First-principles data

We ran Boltzmann equation in r2SCAN on Cd1 S4 Sr1 Zn2 (I-42m, no. 121) and found that its off-diagonal share of the lattice thermal conductivity at room temperature from r2SCAN Boltzmann transport is 8.25 %, its κph anisotropy ratio (max/min, 300 K, r2SCAN-BTE) is 1.63, its κ_lat along the lowest-conductivity axis (T = 300 K, r²SCAN) is 1.49 W/m·K, its average relative linewidth ⟨Γ/ω⟩ at room temperature from the r2SCAN phonon Boltzmann equation is 2.92 % and its average lattice thermal conductivity at room temperature from the Boltzmann transport equation with r2SCAN is 2.11 W/m·K.
When As2 Cs2 Si1 (Ibam, no. 72) is calculated with Boltzmann equation in r2SCAN, the off-diagonal share of the lattice thermal conductivity at room temperature from r2SCAN Boltzmann transport is 6.00 %, the κph anisotropy ratio (max/min, 300 K, r2SCAN-BTE) is 5.48, the minimum over directions of the lattice thermal conductivity κl at room temperature from r2SCAN Boltzmann transport is 0.40 W/m·K, the average relative linewidth ⟨Γ/ω⟩ at room temperature from the r2SCAN phonon Boltzmann equation is 3.00 % and the average κL (r2SCAN, 300 K) is 1 W/m·K.